Computed values

## Si: silicon with 1 C and 1 Si added, in charge state +2, structure a48461
PBEsol results
net change in energy since the start: -0.64 eV